Simulation summary

Calculations on a 2-atom Ag cluster on bare TaC(100) (unreacted with the surface) with PBEsol (remark: the same calculation in r2SCAN+rVV10 missed its lab check) yield an energy of the heaped or upright form less the flat-lying form of 0.57 eV.

With r²SCAN, we obtain for interstitial O at the asymmetric 64° grain boundary (8 -9 1 12)/(3 2 -5 -18) in hcp Ru (site ranked 99 of 159 from the most stable by a learned potential, 0.8 solute atoms per nm²) (remark: not checked against measurements) a solute segregation energy with respect to the most stable solute site in bulk Ru (negative for attraction) of -0.70 eV.

Calculations on gaseous IrOBr3⁻ (doublet, anion of: tribromooxoiridium) with r2SCAN-D4//ωB97X-D3(BJ) yield a ΔE_elec (quartet − doublet) of 0.01 eV.

With r²SCAN, we obtain for an extra La atom in amorphous AlN (charge +1, mean over cells) (remark: not checked against measurements; a learned potential made the glass; a lower path may be missing) an effective migration barrier over 10 Å, measured from the lowest site of 4.91 eV.

With HSE06 on r2SCAN geometries, we obtain for a Zn atom (bonded to 3 O and 1 H; to 4 O without the defect; 1.69 Å from the defect) at interstitial H (charge -1; as H on metal; nearest metals Zn at 1.6 Å, Zn at 1.7 Å, Ga at 2.3 Å, Zn at 2.9 Å and Zn at 3.0 Å) in non-crystalline In–Ga–Zn oxide with [In]:[Ga]:[Zn] = 1:3:6 (remark: such values missed their lab check; a learned potential made the glass; usually not the lowest form at this charge; the sign means little, as η is near 1) a nuclear quadrupole coupling constant C_Q of ⁶⁷Zn of -18.8 MHz.

Calculations on a Ga atom (bonded to 5 O; to 4 O without the defect; 3.61 Å from the defect) at interstitial H (charge -1; as H on metal; nearest metals Zn at 1.7 Å, Zn at 1.8 Å, Zn at 1.9 Å, Ga at 3.1 Å and Ga at 3.5 Å) in Ga-Zn-O in the amorphous phase (Ga:Zn at. ratio 2:1) with LAK on r2SCAN geometries (remark: such values missed their lab check; a learned potential made the glass; usually not the lowest form at this charge; includes a lasting rearrangement of the glass; the sign means little, as η is near 1) yield a C_Q(⁷¹Ga) of 15.6 MHz.

With ωB97X-D3(BJ), we obtain for gaseous Mo(CO)4(N2)⁺ (doublet, cation of: tetracarbonyl(dinitrogen)molybdenum) a max. bond angle C-Mo-N of 177 °.

Calculations on the removal of one surface atom as SiCl4(g) on H-terminated Si(100)-(2×1), one H per dimer atom, after substituting Cl for 6.8 H per nm² (1.18 nm² cell) with r2SCAN+rVV10 (remark: not checked against measurements; an upper bound) yield an E_removal (easiest site found, any ligands from the surface) of 5.92 eV.